{"compound": "mono-Br-terminated Si(100)-(2×1) (one Br bonded to each dimer atom)", "system": "etch step (*Si)2SiBr2 + Br(g) → (*Si)SiBr3 + *Si• (Br• breaking the Si-Si back bond; once the site has reacted with 1 Br2), surface unit cell of 1.18 nm²", "method": "RPBE//r²SCAN+rVV10", "remark": "r2SCAN+rVV10 missed its lab check on barriers; a barrierless path may exist; a lower path may exist; includes the strain of a crowded layer; one ligand starts as a bridge to another atom; other bonds change too; semilocal DFT tends to lower or remove radicals' barriers; the saddle covers only part of the step", "reverse activation energy [eV]": 0.72}
{"compound": "α-cristobalite SiO2(101) slab terminated by 4.9 single Si–OH groups per nm² of surface", "system": "etch step (*O)TiF3 + HF(g) + H2O(g) → *OH + H2O(g) + TiF4(g) (HF breaking the last Ti-O back bond, with H2O as the proton's relay; once the site has reacted with 2 HF; Ti in place of the reacting Si atom; the site also has a dative bond to *OH), 1.63 nm² supercell", "method": "r²SCAN+rVV10", "remark": "this method missed its lab check on barriers; a higher saddle may lie on the way; the saddle covers only a later part of the step; the saddle covers only part of the step", "energy barrier for the back reaction from the adsorbed product complex [eV]": 0.65}